| compound | system | theory | remark | result |
|---|---|---|---|---|
| amorphous SiO2 with 4.1 OH per nm² | reaction [C2H3O2]* + HfCpCl3 → Cl* + [C2H3O2]Hf(C5H5)Cl2 (HfCpCl3 = trichloro(cyclopentadienyl)hafnium) at a full inhibitor layer of acetic acid (bound by AcOH + OH* → C2H3O2* + H2O; 3.4 per nm²), 1.45 nm² cell, gas at 10 Pa | transition-state theory on r2SCAN+rVV10 | not checked against measurements; an unconfirmed saddle; one patch of a glass that a learned potential made; the slab has a lower form; with estimated vibrations | Arrhenius activation energy of the reaction from the adsorbed state at 250 °C 1.13 eV; log10(A / s⁻¹) for the reaction from the adsorbed state at 250 °C 13.1; log10 of the forward rate constant from the adsorbed state (s⁻¹) at 250 °C 2.3; log10(k_rev/s⁻¹) at 250 °C 3.5; log10 of the reactive sticking coefficient at 250 °C -8.9 |
| pristine Mo(110) | reaction [O]* + MoCl5 → Cl* + [O]MoCl4 at a full inhibitor layer of CF3COOH (bound by CF3COOH → C2OF3* + O* + ½ H2; 3.9 per nm²), 1.54 nm² supercell, gas pressure 10 Pa | transition-state theory on r2SCAN+rVV10 | not checked against measurements; with estimated vibrations | Arrhenius activation energy of the reaction from the adsorbed state at 400 °C 0.74 eV; log10(A / s⁻¹) for the reaction from the adsorbed state at 400 °C 12.0; log10 of the forward rate constant from the adsorbed state (s⁻¹) at 400 °C 6.4; log10(k_rev/s⁻¹) at 400 °C 12.4; log10 of the reactive sticking coefficient at 400 °C -6.1 |